compound & symmetry & method & remark & highest-frequency Γ mode without LO–TO splitting [cm-1] \\
\hline
AgBiF$_{4}$ & I4$_{1}$/amd & CAM-B3LYP & without LO-TO splitting & 426 \\